HSE06@PBE gives monoclinic In2SSe (P2/m) a computed band gap of 0.98 eV. HSE06@PBE gives orthorhombic Sb2Se3 (Pnma) (-0.75% equibiaxial strain in (100)) a computed band gap of 1.33 eV. Experimentally, unstrained Sb2Se3 (orthorhombic, Pnma) has a band gap of 1.2 eV. GW (G₀W₀@PBE) gives rhombohedral F2HNa (R-3m) a computed band gap of 11.50 eV. HSE06@PBE gives trigonal Al2LuO6Y (P-3m1) a computed band gap of 5.57 eV. r2SCAN+D3(BJ) predicts that hexagonal BiBrTe (P63mc) has a computed band gap of 1.45 eV. When BiBrTe (P3m1) is measured, the band gap is 0.54 eV. PBEsol gives cubic S3SeSr4 (Pm-3m) a computed band gap of 2.25 eV. r2SCAN+rVV10 gives trigonal SeTe3VW (P3m1) a computed band gap of 0.00 eV. GFN1-xTB (tight binding) gives PbSi4C5 (I-4) a computed band gap of 2.24 eV. PBE predicts that hexagonal BNi6Si2 (P-62m) (+1% (0001) biaxial strain, out-of-plane dimension fixed) has a computed band gap of 0.00 eV. r2SCAN gives ScSiGeNbO8 (I-4m2) a computed band gap of 3.50 eV. PBE gives KScHf2O6 (Amm2) (at 8 GPa) a computed band gap of 3.52 eV. PBE predicts that hexagonal PZnZr (P-62m) (keeping the ZrCoP lattice) has a computed band gap of 0.00 eV. LDA predicts that FeSe (P63/mmc) (spins ferromagnetic) has a computed band gap of 0.00 eV. PBEsol predicts that orthorhombic AgCl3Li2 (Immm) (+2.4% (100) biaxial strain, out-of-plane dimension fixed) has a computed band gap of 2.46 eV. PBE gives β-tridymite O2Si (-0.8% equibiaxial strain in (10-10)) a computed band gap of 5.33 eV. Experiment gives unstrained O2Si (amorphous, fused silica) a band gap of 9.0 eV (298 K). HSE06@PBE predicts that clinocervantite (O2Sb) (+1.6% [001] uniaxial strain) has a computed band gap of 3.29 eV. In experiments on unstrained O2Sb (phase not stated), the optical gap is 2.95 eV (UV spectroscopy).